Computed values

W_In near the a-Al2O3/bixbyite In2O3(001) interface, in bixbyite In2O3, 6.6 Å from interface 1 by HISS (remark: one site in one model; shallow levels aren't counted) → stable charge with the Fermi level at the VBM of bixbyite In2O3 3 e, stable charge with the Fermi level at the CBM of bixbyite In2O3 2 e